Calculated properties

- Zn3Sb4O6F6 (I-43m): r²SCAN (on a learned potential's structures, which DFT didn't relax again where its forces were small, with any size correction from that potential's own relaxations) activation energy for zinc vacancy hopping 1.41 eV
- ZnAlF5 (C2/c), ion: Zn, by: vacancy, directions: 1: r²SCAN (on a learned potential's structures, which DFT didn't relax again where its forces were small, with any size correction from that potential's own relaxations) activation energy for zinc vacancy hopping 0.39 eV
- Tl2Zn3S4 (Ibam), ion: Zn, by: vacancy, directions: 1: r²SCAN (on a learned potential's structures, which DFT didn't relax again where its forces were small, with any size correction from that potential's own relaxations) activation energy for zinc vacancy hopping 0.54 eV